compound, symmetry, case, theory, remark, result, experiment
ordered AlP0.5As0.5, Pmn21, -, PBEsol, -, Debye temperature from elastic wave velocities 443.0 K, -
TiO2(B), C2/m, "(100) facet, 17.3 Å slab", HSE06, -, electron affinity (EA) 4.1 eV, "TiO2 (rutile, P42/mnm): electron affinity = 4 eV (single crystal, derived from Au barrier height, assuming effective mass 9 m0, Au Schottky barrier)"
TaMo, Cmmm, "(100) surface, 11.3 Å film", PBE, -, density of states at the Fermi energy 1.126 states/eV per atom, -
BaAg2S2(10-11), P-3m1, 13.5 Å slab, PBE, -, electron affinity (EA) 3.9 eV, -
GeSb2Se2Te2, R3m, "isolated sheet, 1-layer-thick film", rev-vdW-DF2, doubtful, cleavage energy E_cl 0.4 J m-2, -
Mo4GaSe4S4, Cm, "neutral S vacancy (site 3 of 3), 26-atom cell", PBEsol, -, mean radial displacement of the defect's first coordination shell (positive outward) -0.143 angstrom; largest displacement of a host atom 0.183 angstrom, -
SnSi3, R-3m, "neutral Si vacancy (next to 1 Si and 3 Sn), 32-atom cell", r2SCAN, -, mean radial displacement of the defect's first coordination shell (positive outward) -0.281 angstrom; largest displacement of a host atom 0.413 angstrom, -
full-Heusler Ni2MnSn(110), -, 8.6 Å slab, PBE, -, avg. NN distance r_NN 2.542 angstrom; extent of the slab's atomic coordinates along the surface normal 7.017 angstrom; shortest interatomic distance d_min 2.492 angstrom, -
hexagonal NiSe, P63/mmc, "(10-10) surface, 12.7 Å film", r2SCAN, -, calculated band gap E_g 0.0 eV, -
YGe2SbTe5, P3m1, -, rev-vdW-DF2, -, formation energy per atom -0.5 eV per atom, -
ilmenite-type LiNbO3, R-3, "(0001) surface, 9.2 Å film", vdW-DF, -, E_vac − E_VBM 6.8 eV, -
InGa4AlN6, Cm, "neutral O interstitial, 36-atom cell, from the pure elements", PBEsol+D3, doubtful: it includes the strain energy of another functional's geometry, E_form 1.1 eV, -
O1-NiO2, P-3m1, "isolated sheet, 1-layer-thick film", LDA, -, E_vac − E_VBM 8.4 eV, -
ordered ZnS0.5Se0.5(11-20), R3m, 5.8 Å slab, LDA, -, electron affinity (EA) 4.0 eV, -
GaN(10-10), -, 8.4 Å slab, HSE06@PBE, -, calculated band gap E_g 2.6 eV, "bulk GaN (wurtzite, P63mc): band gap = 3.5 eV (300 K)"
BaAg2TiSe4(001), I222, 8.4 Å slab, PBEsol, -, surface energy per unit area 0.3 J m-2, -